DFT results

dissociation step *CH<sub>3</sub>N(CH<sub>2</sub>)CH<sub>3</sub> → *N(CH<sub>3</sub>)<sub>2</sub> + *CH<sub>2</sub> on the Al-terminated (001) facet of theta-phase CuAl<sub>2</sub>; r2SCAN+rVV10//rev-vdW-DF2 (remark: not checked against measurements); reaction energy (each species adsorbed separately) -1.21 eV
NiSi2 (Fm-3m), Ti on Ni's site; DFT-PBEsol (remark: not checked against measurements); relaxation volume 10.7 Å³; slope of the formation energy with tensile biaxial strain in the (001) plane -61 meV/%; slope of the formation energy with tensile strain under uniaxial stress along [100] -18 meV/%